Calculated properties

Within HSE06 with spin-orbit coupling, orthorhombic LiBiO₃ in Pccn is found to have an E_g,dir − E_g (HSE06+SOC) of 0.00 eV and an E_g(HSE06) − E_g(HSE06+SOC) of -0.04 eV.

Within HSE06 with spin-orbit coupling, orthorhombic Cd₂GeAs₄ in Pnma is found to have an E_g,dir − E_g (HSE06+SOC) of 0.23 eV and an E_g(HSE06) − E_g(HSE06+SOC) of 0.00 eV.

Within HSE06 with spin-orbit coupling, trigonal Mg₃Sb₂ is found to have an E_g,dir − E_g (HSE06+SOC) of 1.20 eV and an E_g(HSE06) − E_g(HSE06+SOC) of 0.13 eV.

triclinic MgSb₂(PO₄)₂(OH)₂ in P1 was studied in HSE06 with spin-orbit coupling, where its E_g,dir − E_g (HSE06+SOC) equals 0.01 eV and its E_g(HSE06) − E_g(HSE06+SOC) equals 0.05 eV.